MnP-type iron arsenide, (001) facet, 5.9 Å thick film
functional: HSEsol
remark: not the ground state
electronic DOS in a window of about ±0.2 eV centered on the Fermi energy: 0.198 states/eV per atom
degree of spin polarisation around E_F: -22.37 %
maximum atom-resolved spin moment: 2.938 Bohr magnetons

tetragonal Ta3W4Cr in P4/mmm, (110) facet, 4.5 Å thick film
functional: r2SCAN meta-GGA
electronic DOS in a window of about ±0.2 eV centered on the Fermi energy: 1.283 states/eV per atom